DFT results

Task: estimate the MS0 result for V3SnC2 (P63/mmc).
Answer: formation energy -0.37 eV per atom

Q: What does PBEsol give for ZnAl₂ZrN₄ (No. 6)?
A: The formation energy is -1.12 eV per atom.

Q: What does PBEsol give for MgMoO₄ (No. 15)?
A: The formation energy is -2.27 eV per atom.
When MgMoO4 (C2/m) is measured, the formation enthalpy is -329.9 kcal/mol (298 K).

Task: estimate the SOGGA result for MoAu₂ (No. 15).
Answer: formation energy 0.28 eV per atom

Task: estimate the SOGGA result for Ce₂O₂S (No. 164).
Answer: formation energy -3.02 eV per atom
In experiments on Ce2O2S (P-3m1), the formation enthalpy is -430 kcal/mol (298 K).

Q: What does HSE06 give for ordered RuTa₀.₅Nb₀.₅N₂ (No. 156) (remark: doubtful: it includes the strain energy of another functional's geometry)?
A: The formation energy is -0.18 eV per atom.

Task: estimate the HSE06 result for MoIr3 (P63/mmc).
Answer: formation energy -0.39 eV per atom

Q: What does r2SCAN-L give for CaAlAg₄ (No. 216)?
A: The formation energy is -0.09 eV per atom.